According to r2SCAN on r2SCAN+rVV10 geometries, an O atom (bonded to H and C; donating an H bond to O) of intact adsorbed acetylacetone (enol) on bare β-Si3N4(0001) (coverage 0.67 per nm²) (remark: the surface is metastable, as it has a lower form; at best metastable, as a reacted form is lower) has a ground-state Bader charge of O of -1.22 e.

According to PBEsol + Boltzmann transport with a constant mean free path, B2 ZrRu (relaxed using the r2SCAN functional) (remark: not checked against measurements) has a [ρ(B) − ρ(0)]/ρ(0) (orbital, B ⊥ J, mean of three axes, Bλ = 100 T nm) of 0.96 %, a [ρ(B) − ρ(0)]/ρ(0) (orbital, B ⊥ J, mean of three axes, Bλ = 1000 T nm) of 33 %, an orbital contribution to the longitudinal magnetoresistance at Bλ = 100 T nm, averaged over x, y and z of 0.057 % and an orbital contribution to the longitudinal magnetoresistance at Bλ = 1000 T nm, averaged over x, y and z of 1.1 %.

At the rev-vdW-DF2//r2SCAN+rVV10 level, the reaction [C2F3O2]* + Ru(EtCp)2 → EtCp* + [C2F3O2]Ru(EtCp) (Ru(EtCp)2 = bis(ethylcyclopentadienyl)ruthenium) at a full inhibitor layer of CF3COOH (bound by CF3COOH + OH* → C2O2F3* + H2O; 3.4 per nm²) on amorphous SiO<sub>2</sub> with 4.1 OH/nm² (1.45 nm² supercell) (remark: not checked against measurements; from a constrained structure, not a true saddle; one patch of a glass that a learned potential made; the slab has a lower form) shows a ΔE<sub>TS</sub> (vs. separated reactants) of 2.66 eV.

At the DFT-LDA level, La-doped wurtzite AlN (16.7% of cations replaced), dopants in full columns along [0001] (supercell of Al<sub>40</sub>La<sub>8</sub>N<sub>48</sub>, σ<sub>ij</sub> = 0 for all components) (remark: the same calculation in r2SCAN+rVV10 missed its lab check) shows an ion-clamped dielectric constant perpendicular to c of 5.57 and an ε<sub>∞</sub> parallel to c of 5.48.

At the LC-ωPBE-D3(BJ)/SMD//B3LYP-D4 level, Si–O bond cleavage in Si(OH)<sub>3</sub>-OSiH<sub>3</sub> (SiO<sub>2</sub> cluster model) by two HF molecules in aqueous solution (explicit solvation by 3 extra waters, 1 molar etchant in preassociated form, associative channel) (remark: this method missed its lab check) shows a Gibbs energy of activation at 25 °C taken as the largest increase from the reactants or any preceding minimum of 62.2 kJ mol⁻¹ and a log₁₀(k<sub>TST</sub>/s⁻¹) per bond (25 °C, [preassociated etchant] = 1 M) of 1.9.

According to HSE06 hybrid DFT, tetragonal (P42/nmc) ZrO2 with Ge on 12.5% of the cation sites, with the dopants filling adjacent cation planes in turn, normal to the polar phase's c axis (stress-free, Zr28Ge4O64 cell) (remark: not checked against measurements; the tetragonal cell is distorted, and is tetragonal only on average) has a mean high-frequency relative permittivity of 4.61.

At the r2SCAN+rVV10 level, the GaN(10-10)-supported Mo_4 cluster (bare support) (most stable 3D or vertical isomer) shows a minimum intra-cluster Mo-Mo bond length of 2.06 angstrom, a shortest bond length to surface N of 2.24 angstrom, a Σq_Bader over the cluster atoms of 1.15 e, a net Hirshfeld spin moment of the cluster of 0.2 μ_B and an E<sub>adh</sub> (vs. isolated cluster at its as-adsorbed geometry, positive if bound) of 7.61 eV.

At the HSE06 hybrid DFT level, Zr5CSb3 in P63/mcm (r2SCAN structure) shows a G/A (ballistic) across (0001) of 0.337 ×10¹⁵ S/m², a G/A (ballistic) across (10-10) of 0.225 ×10¹⁵ S/m², a G/A (ballistic) across (11-20) of 0.228 ×10¹⁵ S/m² and a G/A (ballistic) across (10-11) of 0.306 ×10¹⁵ S/m².